First-principles data

According to r²SCAN+rVV10, YAgCuTe3 (P21/m) has a lightness (L*) of 63, a redness (a*) of 1, a b* (CIELAB color) of -4 and a colour coordinate C* (CIELAB) of 4.